[transition-state theory on r2SCAN+rVV10] amorphous SiO2 surface with an OH density of 4.1 nm⁻², reaction O-H* + Ru(EtCp)2 → O-Ru(EtCp)* + EtCpH (Ru(EtCp)2 = bis(ethylcyclopentadienyl)ruthenium) at a full inhibitor layer of butanoic acid (bound by nPrCOOH + OH* → C4H7O2* + H2O; 3.4 per nm²), less one molecule per cell,, supercell area 1.45 nm², p_gas = 10 Pa (remark: not checked against measurements; an unconfirmed saddle; one patch of a glass that a learned potential made; the slab has a lower form; with estimated vibrations): Arrhenius activation energy of the reaction from the adsorbed state (250 °C) = 1.99 eV, log10 of the prefactor of the reaction from the adsorbed state in s⁻¹ (250 °C) = 11.1, log10 of the rate constant of the reaction from the adsorbed state in s⁻¹ (250 °C) = -8.1, log10 of the reverse rate constant in s⁻¹ (250 °C) = 5.9, log10 of the reaction probability per collision (250 °C) = -19.7